Task: estimate the DFT (PBEsol) result for LiAlSe2 [R3m].
Answer: CBM effective mass 0.18 m_e

Task: estimate the DFT (PBEsol) result for K₂PbBr₆ [I4/m].
Answer: G_VRH 4.51 GPa, isotropic Young's modulus in the Voigt–Reuss–Hill (VRH) scheme 12.18 GPa, stiffness matrix element C11 18.74 GPa, stiffness matrix element C12 8.78 GPa and stiffness matrix element C13 11.56 GPa

Task: estimate the MGGAC result for hexagonal zinc thioindate [P3̄m1] (remark: doubtful).
Answer: m_h* (harmonic average over directions) 0.613 m_e

Q: What does CHGNet 0.3.0 (machine-learned potential) give for delta-WN [P-6m2] (+2.25% shear strain between [0001] and [1-100])?
A: The E(ε) − E(0) is 1.299 meV per atom and the shearing stress (τ) is 1.604 GPa.

Task: estimate the r2SCAN meta-GGA result for W3Mo2N5 [Cm].
Answer: lattice parameter along the a axis 12.51 Å, unit-cell edge length b 2.865 Å, c-axis length 5.738 Å, calculated density 13.23 g/cm3, nearest-neighbor distance averaged over all atoms 2.166 Å and β angle of the conventional unit cell 96.89 deg

Q: What does HSE06 hybrid DFT give for NaRhS₂ [R3̄m]?
A: The calculated direct gap E_g,dir is 2.175 eV.

Q: What does r2SCAN meta-GGA give for NbCo₂NiSi₅ [P3m1]?
A: The lattice parameter along the a axis is 3.827 Å, the c-axis length is 9.531 Å, the calculated density is 5.629 g/cm3, the nearest-neighbor distance averaged over all atoms is 2.315 Å, the shortest Si nearest-neighbour distance is 2.274 Å and the distance from Si to its farthest first-shell neighbor is 2.791 Å.

Task: estimate the r2SCAN meta-GGA result for CaAgF₄ [I4/mcm].
Answer: heat of formation -2.77 eV/atom

Q: What does PBEsol+DMFT give for Mn₃Ru₄Zn [R3̄m]?
A: The largest persistent d-electron local moment in the paramagnet is 2.819 Bohr magnetons and the largest unscreened (instantaneous) d-shell local moment is 3.174 Bohr magnetons.

Task: estimate the HSE06 hybrid DFT result for HfTiAg [I4mm] (remark: doubtful: it includes the strain energy of another functional's geometry).
Answer: heat of formation -0.05 eV/atom

Q: What does HSE06 hybrid DFT give for SrCd₅Bi₄ [P3̄m1] (+0.5% uniaxial strain along [11-20])?
A: The calculated energy gap is 0.00 eV.

Q: What does rVV10 give for V₂SnPt₂S₁₀ [Cm]?
A: The mean atomic volume is 19.8 A^3/atom.

Q: What does mBJ give for ordered Zr₀.₇₅Ti₀.₂₅O₂ [I4̄2m] (+1.6% biaxial strain in the (001) plane) (remark: doubtful)?
A: The CBM effective mass is 3.01 m_e.

Q: What does DFT (PBEsol) give for CsBaHgBi [F4̄3m]?
A: The mean atomic volume is 39.1 A^3/atom.

Q: What does DFT (PBEsol) give for ordered AgAl₀.₅Ga₀.₅Te₂ [Pc]?
A: The CBM effective mass is 0.07 m_e.

Task: estimate the SevenNet-l3i5 (machine-learned potential) result for CsKUBr6 [F-43m] (+0.5% biaxial strain in the (111) plane).
Answer: E(ε) − E(0) 0.096 meV per atom and mean in-plane stress (negative in compression) 0.081 GPa